Simulation summary

The reaction O-H* + Hf(NMe2)4 → O-Hf(NMe2)3* + HNMe2 (Hf(NMe2)4 = tetrakis(dimethylamido)hafnium) on model ruthenium native oxide, disordered RuO2 on Ru(0001), OH density 3.8 per nm² (A = 1.57 nm², P = 10 Pa) was studied in transition-state theory on rev-vdW-DF2//r2SCAN+rVV10 (remark: this method missed its lab check on sticking probabilities; a structure isn't fully relaxed; includes a change of the surface's moments; includes a rearrangement of the surface; its electronic state is in doubt; one patch of a glass that a learned potential made), where its Arrhenius Ea of the reaction from the adsorbed state at 250 °C equals 0.21 eV and its log10 of the forward rate constant from the adsorbed state (s⁻¹) at 250 °C equals 11.5.
The reaction [C4H10O3P]* + Mo(CO)6 → [C4H10O3P]Mo(CO)5* + CO at a full inhibitor layer of butylphosphonic acid (bound by BuPO3H2 + OH* → PC4H10O3* + H2O; 3.4 per nm²), less one molecule per cell, on amorphous SiO2 with 4.1 OH per nm² (1.45 nm² cell, gas at 10 Pa) was studied in transition-state theory on HSE06-D3(BJ)//r2SCAN+rVV10 (remark: not checked against measurements; an unconfirmed saddle; one patch of a glass that a learned potential made; the slab has a lower form; with estimated vibrations), where its Arrhenius Ea of the reaction from the adsorbed state at 250 °C equals 1.27 eV, its log10 of the forward rate constant from the adsorbed state (s⁻¹) at 250 °C equals 0.2, its log10 kr (reverse reaction, kr in s⁻¹) at 250 °C equals 6.7 and its log10 of the reactive sticking probability at 250 °C equals -8.6.
Within transition-state theory on optB88-vdW//r2SCAN+rVV10, the reaction Ru(tmm)(CO)3 → Ru(tmm)(CO)2* + CO* (Ru(tmm)(CO)3 = tricarbonyl(trimethylenemethane)ruthenium) at a full inhibitor layer of pivalic acid (bound by tBuCOOH → C5H9O2* + ½ H2; 3.9 per nm²) on clean TiN(100) surface (A = 1.78 nm², P = 10 Pa) (remark: not checked against measurements; from a constrained structure, not a true saddle; its electronic state is in doubt; the reference layer relaxed to a lower form; with estimated vibrations) is found to have an Arrhenius Ea of the reaction from the adsorbed state at 250 °C of 5.83 eV and a log10 of the forward rate constant from the adsorbed state (s⁻¹) at 250 °C of -44.9.
Within transition-state theory on HSE06-D3(BJ)//r2SCAN+rVV10, the reaction [C2H3O2]* + Hf(NMe2)4 → NMe2* + [C2H3O2]Hf(NMe2)3* (Hf(NMe2)4 = tetrakis(dimethylamido)hafnium) at a full inhibitor layer of acetic acid (bound by AcOH + OH* → C2H3O2* + H2O; 5.4 per nm²), less one molecule per cell, on non-crystalline Al2O3 with 7.2 surface OH groups per square nanometer (A = 1.11 nm², P = 10 Pa) (remark: not checked against measurements; one patch of a glass that a learned potential made; the reference layer relaxed to a lower form; the slab has a lower form; with estimated vibrations) is found to have an Arrhenius Ea of the reaction from the adsorbed state at 250 °C of 1.90 eV, a log10 of the forward rate constant from the adsorbed state (s⁻¹) at 250 °C of -5.2 and a log10 of the site-normalized forward reaction rate in s⁻¹ at 250 °C, treating the reaction as irreversible of -15.1.
Within transition-state theory on r2SCAN+rVV10, the reaction SiMe3Cl → C3H8ClSi* + H* (by C-H scission; SiMe3Cl = chlorotrimethylsilane) on clean (0001) facet of Ru (A = 1.01 nm², P = 10 Pa) (remark: this method missed its lab check on sticking probabilities) is found to have an Arrhenius Ea of the reaction from the adsorbed state at 250 °C of 0.40 eV, a lg(A/s⁻¹) for the forward reaction of the adsorbed reactant, T = 250 °C of 12.4, a log10 of the forward rate constant from the adsorbed state (s⁻¹) at 250 °C of 8.5, a log10 kr (reverse reaction, kr in s⁻¹) at 250 °C of 1.6 and a log10 of the reactive sticking probability at 250 °C of -0.2.
Within transition-state theory on HSE06-D3(BJ)//r2SCAN+rVV10, the reaction O-H* + HfI4 → O-HfI3* + HI on β-Si3N4(0001) with 6.0 × 10¹⁴ cm⁻² OH and 6.0 × 10¹⁴ cm⁻² NH (A = 1.50 nm², P = 10 Pa) (remark: r2SCAN+rVV10 missed its lab check on sticking probabilities; a lower path may exist; includes a surface proton's move; the slab has a lower form) is found to have an Arrhenius Ea of the reaction from the adsorbed state at 250 °C of 1.62 eV and a log10 of the forward rate constant from the adsorbed state (s⁻¹) at 250 °C of -2.2.
The reaction Ru(tmm)(CO)3 → Ru(tmm)(CO)2* + CO* (Ru(tmm)(CO)3 = tricarbonyl(trimethylenemethane)ruthenium) at a full inhibitor layer of 1,3-dimethylimidazol-2-ylidene (bound by IMe → C5H7N2* + ½ H2; 3.4 per nm²) on clean (111) facet of Cu (A = 1.48 nm², P = 10 Pa) was studied in transition-state theory on r2SCAN+rVV10 (remark: not checked against measurements; an unconfirmed saddle; with estimated vibrations), where its Arrhenius Ea of the reaction from the adsorbed state at 250 °C equals 1.66 eV, its lg(A/s⁻¹) for the forward reaction of the adsorbed reactant, T = 250 °C equals 13.0, its log10 of the forward rate constant from the adsorbed state (s⁻¹) at 250 °C equals -3.0, its log10 kr (reverse reaction, kr in s⁻¹) at 250 °C equals -2.3 and its log10 of the reactive sticking probability at 250 °C equals -17.0.
The reaction HfCl4 → HfCl4* (between the inhibitors) at a full inhibitor layer of (dimethylamino)trimethylsilane (bound by SiMe3(NMe2) → SiC5H14N* + ½ H2; 2.0 per nm²) on clean (110) facet of W (A = 1.48 nm², P = 10 Pa) was studied in transition-state theory on optB88-vdW//r2SCAN+rVV10 (remark: not checked against measurements; from a constrained structure, not a true saddle; the inhibitors move aside, over an unknown barrier; the top may be a constrained point on the way into the layer; with estimated vibrations), where its Arrhenius Ea of the reaction from the adsorbed state at 250 °C equals 0.52 eV, its log10 of the forward rate constant from the adsorbed state (s⁻¹) at 250 °C equals 7.1, its log10 kr (reverse reaction, kr in s⁻¹) at 250 °C equals -1.1 and its log10 of the reactive sticking probability at 250 °C equals -5.5.
The reaction [C6H6N]* + Hf(MeCp)2Me(OMe) → Me* + [C6H6N]Hf(MeCp)2(OMe) (Hf(MeCp)2Me(OMe) = methoxo(methyl)bis(methylcyclopentadienyl)hafnium) at a full inhibitor layer of aniline (bound by aniline + OH* → C6H6N* + H2O; 4.2 per nm²) on non-crystalline HfO2 with 6.7 surface OH groups per square nanometer (A = 1.19 nm², P = 10 Pa) was studied in transition-state theory on rev-vdW-DF2//r2SCAN+rVV10 (remark: not checked against measurements; a higher saddle may lie on the way; from a constrained structure, not a true saddle; one patch of a glass that a learned potential made; with estimated vibrations), where its Arrhenius Ea of the reaction from the adsorbed state at 250 °C equals 2.67 eV, its log10 of the forward rate constant from the adsorbed state (s⁻¹) at 250 °C equals -14.9, its log10 kr (reverse reaction, kr in s⁻¹) at 250 °C equals -10.5 and its log10 of the reactive sticking probability at 250 °C equals -28.1.
Within transition-state theory on HSE06-D3(BJ)//r2SCAN+rVV10, the reaction [C4H9S]* + Ru(tmm)(CO)3 → [C4H9S]Ru(tmm)(CO)2* + CO (Ru(tmm)(CO)3 = tricarbonyl(trimethylenemethane)ruthenium) at a full inhibitor layer of butanethiol (bound by BuSH + OH* → C4H9S* + H2O; 2.7 per nm²) on non-crystalline TiO2 with 4.1 surface OH groups per square nanometer (A = 1.46 nm², P = 10 Pa) (remark: not checked against measurements; from a constrained structure, not a true saddle; one patch of a glass that a learned potential made; with estimated vibrations) is found to have an Arrhenius Ea of the reaction from the adsorbed state at 250 °C of 1.49 eV, a log10 of the forward rate constant from the adsorbed state (s⁻¹) at 250 °C of -1.6, a log10 kr (reverse reaction, kr in s⁻¹) at 250 °C of 9.3 and a log10 of the reactive sticking probability at 250 °C of -12.3.
The reaction [O]* + Mo(CO)6 → [O]Mo(CO)5* + CO at a full inhibitor layer of butanoic acid (bound by nPrCOOH → C4H7O* + O* + ½ H2; 3.9 per nm²) on bare Mo(110) (1.54 nm² cell, gas at 10 Pa) was studied in transition-state theory on rev-vdW-DF2//r2SCAN+rVV10 (remark: not checked against measurements; an unconfirmed saddle; with estimated vibrations), where its Arrhenius Ea of the reaction from the adsorbed state at 250 °C equals 1.81 eV, its log10 of the forward rate constant from the adsorbed state (s⁻¹) at 250 °C equals -8.5, its log10 kr (reverse reaction, kr in s⁻¹) at 250 °C equals 6.6 and its log10 of the reactive sticking probability at 250 °C equals -22.4.